First-principles data

compound & symmetry & case & theory & calculated band gap [eV] \\
\hline
LaAgCdSb2 & P3m1 & at 1 GPa & AM05 & 0.20 \\
VW3 & I4/mmm & - & LDA & 0.00 \\
Nb6IrRh & Pm-3 & - & SCAN & 0.00 \\
Zn2Al & Cmmm & on the lattice of Ag2Al & HSE & 0.00 \\
HfSSe & P3m1 & -1.6% biaxial strain in the (0001) plane & r²SCAN & 0.41 \\
BeCu2PbTe4 & I-4 & - & r²SCAN & 0.00 \\
YLu3C2F4 & Cm & - & GGA-PBEsol & 0.98 \\
ZnSiN2 & R3m & at 20 GPa & LDA & 0.93 \\
AgTlO2 & C2/m & - & BLYP & 0.00 \\
Bi2O2Se & I4/mmm & +3% biaxial strain in the (110) plane, other dimensions held & HSE & 0.93 \\
K2ZnGeO4 & I-4 & - & HSE & 4.71 \\
BaLaS2F & P4/nmm & +1% biaxial strain in the (100) plane, other dimensions held & revPBE0 & 2.22 \\